Computed values

[r²SCAN] Lu2Zn17 (R-3m): net magnetic moment μ = 0.00 Bohr magnetons per atom
[PBEsol+U+V (U and V by linear response)] monoclinic K2MnPdCl6 (P21/c, no. 14), element: Pd: PBEsol+U+V max. site moment = 4.47 Bohr magnetons
[HSEsol] K2PtBr6 (P21/c): net magnetic moment μ = 0.00 Bohr magnetons per atom
[r2SCAN+U] cubic Rb2CaVF6 (Fm-3m, no. 225): bulk modulus B = 65 GPa
[GGA-PBE] cubic Cu2O (dicopper oxide) (Pn-3m, no. 224): ρ = 5.98 g/cm³, ΔE vs. competing phases = -13 meV/atom, cohesive energy = 3.78 eV per atom; vs experimental value: density 6.14 g/cm³ (cuprite, 298 K, specific gravity), cohesive energy 3.7721 eV per atom (0 K)
[GGA-PBEsol] hexagonal FeTa4S8 (P63/mmc, no. 194): net magnetic moment μ = 0.00 Bohr magnetons per atom
[r2SCAN+U] triclinic MgNi2O5 (P-1, no. 2): net magnetic moment μ = 0.00 Bohr magnetons per atom
[constrained RPA (on r2SCAN's bands without spin)] rhombohedral CoThBr6 (R3, no. 146), bands: r2scan: constrained-RPA on-site interaction U for the frontier d manifold = 4.1 eV, constrained-RPA Hund's rule coupling in the frontier d manifold = 0.50 eV, correlation strength U/W of the frontier d bands from constrained RPA = 2.67, energy needed to transfer an electron from one ion to another, normalized by its orbitals' broadening from hopping = 20.76
[r2SCAN+rVV10] monoclinic Ag4PbHgO4 (C2, no. 5): atomic volume = 16.5 Å3/atom
[HSE] Li2CuAs (P63/mmc): calculated band-gap energy = 0.00 eV
[GGA-PBE] BaGeN2 (Cmce): ρ = 5.82 g/cm³, ΔE vs. competing phases = -59 meV/atom, cohesive energy = 4.53 eV per atom
[r²SCAN] orthorhombic Gd3Si2H4 (Cmmm, no. 65): bulk modulus B = 84 GPa